DFT results

revPBE predicts that orthorhombic PdPtSn2 (space group Pmn21) ([010], [100] shear strain component = +3%) has a D(E) averaged from about 0.2 eV below to about 0.2 eV above EF of 0.282 states/eV per atom, a strain-induced change in total energy of 4.001 meV per atom and a shearing stress (τ) of 2.054 GPa.

vdW-DF-cx predicts that hexagonal B2Mo (space group P6/mmm) (in the VB2 lattice) has a D(E) averaged from about 0.2 eV below to about 0.2 eV above EF of 0.400 states/eV per atom and a mean magnitude of the group velocity on the Fermi surface of 7.432 10⁵ m/s.

AM05 gives monoclinic CrMoN2 (space group Cm) a D(E) averaged from about 0.2 eV below to about 0.2 eV above EF of 0.533 states/eV per atom and a mean magnitude of the group velocity on the Fermi surface of 3.926 10⁵ m/s.

DFT (LDA) gives trigonal CoFeNi (space group P3m1) a D(E) averaged from about 0.2 eV below to about 0.2 eV above EF of 1.510 states/eV per atom, a mean magnitude of the group velocity on the Fermi surface of 2.266 10⁵ m/s, a spin polarisation near the Fermi level of -30.73 % and a largest local magnetic moment (spin contribution) of 2.005 μ_B.

rSCAN gives hexagonal Al3Sn (space group P63/mmc) (in the Ti3Sn lattice) a D(E) averaged from about 0.2 eV below to about 0.2 eV above EF of 0.419 states/eV per atom.

DFT-PBEsol gives a sheet of WReO6 (-1% biaxial strain in its plane) a D(E) averaged from about 0.2 eV below to about 0.2 eV above EF of 0.229 states/eV per atom, a strain-induced change in total energy of 4.052 meV per atom and an avg. in-plane σ2D (tension > 0) of -3.543 N/m.

DFT-PBE gives orthorhombic CdMgS4Sn2 (space group Cmmm) (pressure: 6 GPa) a D(E) averaged from about 0.2 eV below to about 0.2 eV above EF of 0.156 states/eV per atom.

DFT (LDA) predicts that orthorhombic MoN3NbTi (space group Amm2) (under biaxial strain of +0.8% in the (001) plane) has a D(E) averaged from about 0.2 eV below to about 0.2 eV above EF of 0.119 states/eV per atom, a strain-induced change in total energy of 2.997 meV per atom and an average in-plane stress (σxx + σyy)/2 (tensile > 0) of 6.387 GPa.

DFT-PBEsol predicts that B20 MnSi (space group P213) (-2.25% biaxial strain in the (001) plane) has a D(E) averaged from about 0.2 eV below to about 0.2 eV above EF of 0.753 states/eV per atom, a spin polarisation near the Fermi level of -23.17 %, a largest local magnetic moment (spin contribution) of 0.799 μ_B, a strain-induced change in total energy of 17.30 meV per atom and an average in-plane stress (σxx + σyy)/2 (tensile > 0) of -11.31 GPa. As measured, unstrained MnSi (B20, P213) has an ordered moment of 0.4 μB (for Mn, approximate, low-temperature helical phase).

rev-vdW-DF2 gives hexagonal Se2Si (space group P63/mmc) a D(E) averaged from about 0.2 eV below to about 0.2 eV above EF of 0.437 states/eV per atom and a total-energy difference E − E_Ibam of 408.3 meV per atom.

DFT-PBEsol predicts that monoclinic Ag2CoCu (space group P2/m) (under biaxial strain of -1.6% in the (010) plane) has a D(E) averaged from about 0.2 eV below to about 0.2 eV above EF of 0.940 states/eV per atom, a mean magnitude of the group velocity on the Fermi surface of 2.874 10⁵ m/s, a spin polarisation near the Fermi level of -69.48 %, a largest local magnetic moment (spin contribution) of 1.644 μ_B and a strain-induced change in total energy of 6.319 meV per atom.

rev-vdW-DF2 gives TaMoSSe3 (space group P3m1) a D(E) averaged from about 0.2 eV below to about 0.2 eV above EF of 0.443 states/eV per atom.

DFT (LDA) predicts that NiAs-type RhTe has a D(E) averaged from about 0.2 eV below to about 0.2 eV above EF of 0.625 states/eV per atom.

DFT-PBE predicts that rhombohedral ordered Ta1.5Nb1.5Pb (space group R32) (under biaxial strain of +1.2% in the (0001) plane) has a D(E) averaged from about 0.2 eV below to about 0.2 eV above EF of 1.025 states/eV per atom, a strain-induced change in total energy of 1.332 meV per atom and an average in-plane stress (σxx + σyy)/2 (tensile > 0) of 1.527 GPa.

PW91 predicts that Ag5NiSn2 (space group Pmm2) (+2.4% uniaxial strain along [001]) has a D(E) averaged from about 0.2 eV below to about 0.2 eV above EF of 0.328 states/eV per atom.

DFT (LDA) predicts that orthorhombic Fe2NiPt (space group Pmmm) (under biaxial strain of -0.8% in the (010) plane) has a D(E) averaged from about 0.2 eV below to about 0.2 eV above EF of 0.774 states/eV per atom, a mean magnitude of the group velocity on the Fermi surface of 3.353 10⁵ m/s, a spin polarisation near the Fermi level of -17.35 % and a largest local magnetic moment (spin contribution) of 2.557 μ_B.

DFT-PBE gives a freestanding sheet of Br2Fe a D(E) averaged from about 0.2 eV below to about 0.2 eV above EF of 0.989 states/eV per atom, a spin polarisation near the Fermi level of -100 % and a largest local magnetic moment (spin contribution) of 3.572 μ_B.

SCAN predicts that B2 AlRu has a D(E) averaged from about 0.2 eV below to about 0.2 eV above EF of 0.744 states/eV per atom and a mean magnitude of the group velocity on the Fermi surface of 5.902 10⁵ m/s.

DFT-PBEsol gives CsCl-type CoSi (pressure: 1.5 GPa) a D(E) averaged from about 0.2 eV below to about 0.2 eV above EF of 0.905 states/eV per atom, a mean magnitude of the group velocity on the Fermi surface of 2.594 10⁵ m/s, a spin polarisation near the Fermi level of -51.01 % and a largest local magnetic moment (spin contribution) of 0.424 μ_B.

DFT-PBE gives rhombohedral ordered Sn0.75Si0.25 (space group R3m) (remark: doubtful) a D(E) averaged from about 0.2 eV below to about 0.2 eV above EF of 0.083 states/eV per atom.

DFT-PBEsol gives orthorhombic PdSi2Ti (space group Pmn21) (uniaxial ε_[001] = +1%, ε⊥ = 0) a D(E) averaged from about 0.2 eV below to about 0.2 eV above EF of 0.422 states/eV per atom, a strain-induced change in total energy of 1.099 meV per atom and a uniaxial stress (+ tensile, − compressive) of 2.673 GPa.

DFT (LDA) gives 3R β-In2Se3 (remark: doubtful) a D(E) averaged from about 0.2 eV below to about 0.2 eV above EF of 0.128 states/eV per atom.

AM05 predicts that tetragonal N3Sc2Y (space group I4/mmm) (in the Sc2InN3 lattice) has a D(E) averaged from about 0.2 eV below to about 0.2 eV above EF of 0.034 states/eV per atom.

DFT-PBEsol gives Hf2Si2CGe3 (space group Amm2) a D(E) averaged from about 0.2 eV below to about 0.2 eV above EF of 0.480 states/eV per atom.

DFT-r2SCAN predicts that TaSiC2 (space group P3m1) has a D(E) averaged from about 0.2 eV below to about 0.2 eV above EF of 0.187 states/eV per atom.

DFT-PBE predicts that monoclinic Ge2Ni3PdSi2 (space group Pm) (uniaxially strained by +3% along [001]) has a D(E) averaged from about 0.2 eV below to about 0.2 eV above EF of 0.322 states/eV per atom.

DFT-PBEsol gives monoclinic ordered TiSi0.5Ge0.5 (space group C2/m) (under biaxial strain of -1.2% in the (001) plane) a D(E) averaged from about 0.2 eV below to about 0.2 eV above EF of 0.516 states/eV per atom, a mean magnitude of the group velocity on the Fermi surface of 3.384 10⁵ m/s, a strain-induced change in total energy of 2.670 meV per atom and an average in-plane stress (σxx + σyy)/2 (tensile > 0) of -2.410 GPa.

DFT-PBEsol gives monoclinic In4N2PSb (space group Cm) (under biaxial strain of -1% in the (001) plane) a D(E) averaged from about 0.2 eV below to about 0.2 eV above EF of 0.185 states/eV per atom, a strain-induced change in total energy of 1.036 meV per atom and an average in-plane stress (σxx + σyy)/2 (tensile > 0) of -0.790 GPa.

DFT-PBEsol gives monoclinic CoGe4Ni2Pd (space group Pm) ((001) in-plane biaxial strain of -3.6%, no out-of-plane cell relaxation) a D(E) averaged from about 0.2 eV below to about 0.2 eV above EF of 0.300 states/eV per atom, a strain-induced change in total energy of 46.29 meV per atom and an average in-plane stress (σxx + σyy)/2 (tensile > 0) of -16.33 GPa.

DFT-r2SCAN predicts that B2 AlNi has a D(E) averaged from about 0.2 eV below to about 0.2 eV above EF of 0.400 states/eV per atom, a mean magnitude of the group velocity on the Fermi surface of 7.223 10⁵ m/s, a Drude ħω_p (rms average over x, y and z) of 7.339 eV and a direction-averaged ρλ of 7.274 10⁻¹⁶ Ω m².

revPBE predicts that NiCuAl2 (space group P4/mmm) has a D(E) averaged from about 0.2 eV below to about 0.2 eV above EF of 0.228 states/eV per atom, a mean magnitude of the group velocity on the Fermi surface of 9.165 10⁵ m/s, a Hill shear modulus of 60.47 GPa, an isotropic Young's modulus in the Voigt–Reuss–Hill (VRH) scheme of 157.9 GPa, an elastic modulus C11 of 176.4 GPa and an elastic modulus C12 of 116.1 GPa.

DFT-PBE gives Ti2NiZn (space group P4/mmm) a D(E) averaged from about 0.2 eV below to about 0.2 eV above EF of 1.303 states/eV per atom and a mean magnitude of the group velocity on the Fermi surface of 1.934 10⁵ m/s.